r2SCAN predicts that Y2Mg3Si2 (C2/m) has an elastic-constant Debye temperature TD of 452.9 K.

LDA gives RhIn₂ (I4/mcm) an electronic density of states near the Fermi level (within about 0.4 eV) of 0.515 states/eV per atom.

LDA predicts that Sr₂FeO₄ (I4/mmm) (spins up-down-up-down) (remark: doubtful) has a relative energy ΔE (FM start = 0) of 298.0 meV per Fe atom.

LDA predicts that VFeIrNi (Pmmm) (+1% biaxial strain in the (001) plane, other dimensions held) (remark: doubtful) has an electronic density of states near the Fermi level (within about 0.2 eV) of 0.662 states/eV per atom, an average vF of 3.042 10⁵ m/s, a spin polarisation in the vicinity of the Fermi level of -39.25 % and a largest local spin magnetic moment μ_spin of 1.921 Bohr magnetons.

HSE06 gives ordered Cs₀.₅Rb₀.₅VN₂ (F-43m) a theoretical direct gap Eg,dir of 1.293 eV.

SOGGA gives CsScSe₂ (C2/c) a theoretical bandgap of 1.89 eV.

r2SCAN predicts that ordered CdSe₀.₂₅Te₀.₂₅S₀.₅ (Amm2) has an atomic volume of 28.6 A^3/atom.

vdW-DF2 predicts that LiSr₂AgO₄ (P4/mmm) has a hole conductivity effective mass (directional harmonic mean) of 1.102 m_0, a G_Hill of 38.73 GPa, a Hill-averaged Young's modulus of 100.4 GPa, a C11 of 206.5 GPa and a C12 of 39.52 GPa.

r2SCAN predicts that CoIrAgCu (Pmm2) has a magnetic moment of 0.67 Bohr magnetons per atom.

HSE06 predicts that CrV₃P₄ (Pm) has an atomic volume of 12.6 A^3/atom.

GFN1-xTB (tight binding) predicts that In4NP2As (C2) has an atomic volume of 23.9 A^3/atom.

HSE12s gives Hf₂ZrN (Cmmm) an atomic volume of 17.7 A^3/atom.

PBEsol predicts that Zr₆FeZn₅ (Immm) has a unit-cell edge length a of 4.625 Å, a b lattice parameter of 6.550 Å, a c-axis lattice parameter of 13.81 Å, a density of 7.383 g/cm3 and a mean nearest-neighbor separation of 2.783 Å.

optPBE-vdW predicts that Sr8AuN4 (R-3m) (remark: doubtful: it includes the strain energy of another functional's geometry) has an E_f of -0.73 eV/atom.

rev-vdW-DF2 predicts that NbMo2Se2Te4 (P3m1) has an atomic volume of 24.8 A^3/atom.

MACE-MPA-0 (machine-learned potential) predicts that RhCo₃Ni₂Cu₆ (I4/mmm) has a C44 of 104.4 GPa, a Poisson's ratio νH in the Hill approximation of 0.320, a vL (polycrystal) of 5.227 km s⁻¹, a polycrystalline shear wave velocity of 2.687 km s⁻¹ and an elastic-constant Debye temperature TD of 392.9 K.

EAM (force field) gives FeAu₅ (C2/m) a G_Hill of 37.16 GPa, a Hill-averaged Young's modulus of 104.0 GPa, a Poisson's ratio νH in the Hill approximation of 0.400, a vL (polycrystal) of 3.512 km s⁻¹, a polycrystalline shear wave velocity of 1.436 km s⁻¹ and an elastic-constant Debye temperature TD of 192.1 K.

vdW-DF3-opt1 gives ZrFeRhGa (F-43m) a theoretical bandgap of 0.00 eV.

SG4 gives ZnY₂Pd₃ (P4/mmm) (+2% biaxial strain in the (001) plane, other dimensions held) (remark: doubtful: the k-mesh, or the interpolation on it, may be too coarse) an electronic density of states near the Fermi level (within about 0.2 eV) of 0.509 states/eV per atom, a strain energy per atom of 10.12 meV atom⁻¹ and an average in-plane stress (σxx + σyy)/2 (tensile > 0) of 4.420 GPa.

PBEsol gives MnPd₂ (Cmcm) (remark: not the ground state) a bulk modulus K of 165 GPa.

PBEsol gives Rh₄Cu₂In₂BC (I4/mmm) an E_f of -0.15 eV/atom.

mBEEF predicts that SnBr₄ (C2/c) (at 8 GPa) has an electron effective mass m* of 0.55 m_0.

PBEsol gives YbFCl (P4/nmm) (at 6 GPa) (remark: doubtful: two programs disagree under PBEsol; 4f levels left out) a theoretical bandgap of 5.39 eV.

PET-OMAD-S (machine-learned potential) predicts that Al₃In₃P₂Bi₃Sb (Pmm2) has an E_f of -0.04 eV/atom.